{"formula": "HCl/a-Al2O3 (coverage 0.9 nm⁻², clean starting surface)", "case": "1.11 nm² surface cell", "xc": "HSE06//r2SCAN+rVV10", "remark": "a rebuilt layer, which a real surface needn't reach; one patch of a glass that a learned potential made", "highest occupied level of the slab's upper half (relative to vacuum) [eV]": -8.29, "lowest unoccupied level of the slab's upper half (relative to vacuum) [eV]": -2.88}
{"formula": "the reaction WBr5(g) + 9 SiH3Cl(g) → WSi2(s) + 5/2 SiBr2(g) + 9/2 SiCl2(g) + 27/2 H2(g)", "xc": "RPBE//rev-vdW-DF2", "remark": "this method missed its lab check, putting depositions too far uphill", "electronic reaction energy [eV]": 5.27, "reaction free energy with each gas at 1 bar (200 °C) [eV]": -1.62, "reaction free energy with each gas at 1 bar (300 °C) [eV]": -2.89, "reaction free energy with each gas at 1 bar (400 °C) [eV]": -4.18}
{"formula": "amorphous In-Zn-O with In:Zn = 1:1", "case": "In atom (bonded to 4 O at 2.07 to 2.11 Å), quenched sample no. 2, free of defects", "xc": "r2SCAN with semicore states", "remark": "such values missed their lab check, which had only other elements; a learned potential made the glass", "quadrupole coupling C_Q of ¹¹⁵In [MHz]": 265}
{"formula": "initially adsorbate-free monoclinic HfO2(-111) after uptake of 1.5 HCl per nm²", "case": "1.31 nm² surface cell", "xc": "r2SCAN+rVV10", "remark": "from a provisional projection", "mean ICOHP of the intact back bonds to Hf before the modification (surface O bonded to 1 H of the added atoms) [eV]": -7.00, "mean ICOHP of the intact back bonds to Hf after the modification (surface O bonded to 1 H of the added atoms) [eV]": -4.30}